Computed values

1. (101)-oriented alpha-cristobalite SiO₂ with a surface concentration of 4.9 NH₂/nm2, reaction N-H* + WF6 → N-WF5* + HF (first ligand exchange), 1.63 nm² cell: transition-state theory on rev-vdW-DF2//r2SCAN+rVV10 (remark: r2SCAN+rVV10 missed its lab check on barriers; the products lie above the transition state; the surface is metastable, as it has a lower form) base-10 logarithm of the forward reaction rate constant (s⁻¹) from the adsorbed complex at 300 °C 7.5, base-10 logarithm of the forward reaction rate constant (s⁻¹) from the adsorbed complex at 400 °C 8.3
2. (100) face of silicon in the 2×1 reconstruction, with each dimer passivated by one NH₂ and one H and NH₂ confined to one side of the row, etch step (*Si)2(*SiH)Si(NH2) + HF(g) + H2O(g) → (*Si)(*SiH)SiF(NH2) + *SiH + H2O(g) (HF breaking the Si-Si back bond, with H2O as the proton's relay), 1.18 nm² cell: transition-state theory on r2SCAN+rVV10 (remark: this method missed its lab check on barriers) log10 k (k in s⁻¹, reaction from the adsorbed state, 25 °C) -19.0, log10 k (k in s⁻¹, reaction from the adsorbed state, 250 °C) -5.3, log10 k (k in s⁻¹, reaction from the adsorbed state, 600 °C) 2.1